First-principles data

Crystal & Symmetry & Case & Functional & Result \\
\hline
LiYS$_2$ & I$\bar{4}$2d, tetragonal & - & r2SCAN & volume 25.6 Å³/atom \\
Hf$_2$Sn & P6$_3$/mmc, hexagonal & - & r2SCAN & resistivity from phonons at 300 K (in the basal plane) 54.82 μΩ cm; resistivity from phonons at 300 K (along c) 20.90 μΩ cm; electron-phonon coupling constant λ 0.174; electrons' mean free path at 300 K 11.64 nm \\
Mg$_2$Al$_2$S$_3$Te$_2$ & P$\bar{3}$m1, trigonal & -2.4% (0001) biaxial strain, out-of-plane dimension fixed & M06 & calculated band gap 3.37 eV \\
Mg$_3$ZnS$_4$ & Cmmm, orthorhombic & - & HSE06 & calculated smallest direct gap 2.499 eV \\